compound & space group & system & theory & net magnetic moment μ [Bohr magnetons per atom] \\
\hline
LaNbMnGe2 & I-4m2 & (100) surface, 4.0 Å film & HSE06 hybrid DFT & 0.20 \\